{"compound": "ScZnCH", "space_group": "R-3m, no. 166", "method": "DFT (r2SCAN)", "volume [Å³ per atom]": 10.8}
{"compound": "MnMoSb2", "space_group": "P3m1, no. 156", "method": "r2SCAN+rVV10", "largest atomic moment [μB]": 4.02, "size of the spin polarisation at Fermi level [%]": 1}
{"compound": "WVCoN4", "space_group": "Ima2, no. 46", "method": "DFT (r2SCAN)", "net magnetic moment [μB per atom]": 0.02}
{"compound": "Sc3MgGeN5", "space_group": "Cm, no. 8", "method": "DFT (r2SCAN)", "density [g/cm³]": 4.67, "energy above competing phases [meV/atom]": 190, "cohesive energy [eV/atom]": 5.57}
{"compound": "Ir2CoMn", "space_group": "P4/mmm, no. 123", "method": "DFT (r2SCAN)", "largest atomic moment [μB]": 3.61, "magnetisation [T]": 0.22, "size of the spin polarisation at Fermi level [%]": 47, "lead of parallel spins over the best other order [meV per magnetic atom]": -85}
{"compound": "Fe6TeO12", "space_group": "R-3, no. 148", "system": "(3-1-21) facet", "method": "DFT (r2SCAN)", "remark": "perhaps lowered by a distortion", "surface energy [J/m²]": 1.02}
{"compound": "TaCoZn3N4", "space_group": "Pnma, no. 62", "method": "DFT (r2SCAN)", "calculated band gap [eV]": 1.55}
{"compound": "Ti2CaO4", "space_group": "I41/a, no. 88", "method": "r2SCANh", "net magnetic moment [μB per atom]": 0.00}
{"compound": "antifluorite Rh2P", "system": "(100) facet", "method": "DFT (r2SCAN)", "surface energy [J/m²]": 2.00}
{"compound": "WNi2O6", "space_group": "P-3, no. 147", "method": "r2SCAN+U", "largest atomic moment [μB]": 1.71, "magnetisation [T]": 0.11, "lead of parallel spins over the best other order [meV per magnetic atom]": -9}
{"compound": "NdPd3H4", "space_group": "P-4n2", "method": "r2SCAN+rVV10", "volume [Å³ per atom]": 10.7}
{"compound": "Ru2Ni2La2PbBaO12", "space_group": "R3, no. 146", "method": "DFT (r2SCAN)", "volume [Å³ per atom]": 12.3}
{"compound": "Au5BO4", "space_group": "P-42m", "method": "DFT (r2SCAN)", "formation energy [eV per atom]": -0.38}
{"compound": "6H-OsBaO3", "method": "DFT (r2SCAN)", "volume [Å³ per atom]": 13.4}
{"compound": "MnHgS2", "space_group": "Pna21, no. 33", "method": "DFT (r2SCAN)", "density [g/cm³]": 5.64, "energy above competing phases [meV/atom]": 18, "cohesive energy [eV/atom]": 3.06}
{"compound": "Fe3Tl2CsO6", "space_group": "P21, no. 4", "method": "r2SCAN+rVV10", "density [g/cm³]": 6.02, "energy above competing phases [meV/atom]": 56, "cohesive energy [eV/atom]": 4.59}
{"compound": "Mg4SrO5", "space_group": "Pmmn, no. 59", "method": "DFT (r2SCAN)", "density [g/cm³]": 4.08, "energy above competing phases [meV/atom]": 67, "cohesive energy [eV/atom]": 5.19}
{"compound": "Hg2Cu2SiSe5", "space_group": "Cc, no. 9", "method": "r2SCAN+rVV10", "net magnetic moment [μB per atom]": 0.00}
{"compound": "V3NiSb5", "space_group": "Fmmm", "method": "r2SCAN+rVV10", "formation energy [eV per atom]": -0.17}
{"compound": "AgScS2", "space_group": "P3m1", "method": "DFT (r2SCAN)", "net magnetic moment [μB per atom]": 0.00}
{"compound": "NbTiAg2S4", "space_group": "P63/mmc, no. 194", "method": "r2SCAN+rVV10", "density [g/cm³]": 5.81, "energy above competing phases [meV/atom]": 87, "cohesive energy [eV/atom]": 4.75, "states at Fermi level [per eV per atom]": 0.28}
{"compound": "ZrAgO3", "space_group": "P21, no. 4", "method": "DFT (r2SCAN)", "formation energy [eV per atom]": -2.27}
{"compound": "CoP2", "space_group": "P21/c", "method": "DFT (r2SCAN)", "formation energy [eV per atom]": -0.49}
{"compound": "MoBiSbSe5", "space_group": "P1, no. 1", "method": "r2SCAN+rVV10", "volume [Å³ per atom]": 27.3}
{"compound": "ScFeCaO4", "space_group": "Pmc21, no. 26", "method": "r2SCAN+U", "formation energy [eV per atom]": -2.97}
{"compound": "Ga5Cr3Sr", "space_group": "Pnma, no. 62", "method": "DFT (r2SCAN)", "net magnetic moment [μB per atom]": 0.00}
{"compound": "Sr2YAlO5", "space_group": "P21/c", "method": "PET-MAD, harmonic, on a structure that the potential relaxed and DFT didn't", "lowest optical phonon at Γ (negative if imaginary) by a learned potential [cm⁻¹]": 56, "highest phonon at Γ without the LO shift by a learned potential [cm⁻¹]": 795, "lowest phonon among the waves that double the cell (negative if imaginary) by a learned potential [cm⁻¹]": 40, "most imaginary phonon (negative, or 0 if there is none) by a learned potential [cm⁻¹]": 0, "top of the phonon spectrum by a learned potential [cm⁻¹]": 811, "mean phonon frequency by a learned potential [cm⁻¹]": 320}
{"compound": "HgAg5Ti", "space_group": "P4/nmm, no. 129", "method": "DFT (r2SCAN)", "density [g/cm³]": 10.54, "energy above competing phases [meV/atom]": 21, "cohesive energy [eV/atom]": 2.80, "states at Fermi level [per eV per atom]": 0.38}
{"compound": "Fe2MoO6", "space_group": "R3m", "method": "DFT (r2SCAN)", "bulk modulus [GPa]": 97}
{"compound": "Sc2Ag3LaO6", "space_group": "P63/mcm, no. 193", "system": "(11-20) facet", "method": "DFT (r2SCAN)", "ionization potential [eV]": 5.05}
{"compound": "Pd12Co2Cu2S7", "space_group": "P-43m, no. 215", "method": "DFT (r2SCAN)", "shear modulus [GPa]": 42, "Young's modulus [GPa]": 113}
{"compound": "NbTa2O8", "space_group": "C2/m, no. 12", "method": "hybrid DFT (HSE06)", "calculated least direct gap [eV]": 4.20}